First-principles data

* TaSeS in #164: r2SCAN+rVV10 distance between the nearest tantalum and sulfur atoms 2.47 angstrom, distance between the nearest tantalum and selenium atoms 2.60 angstrom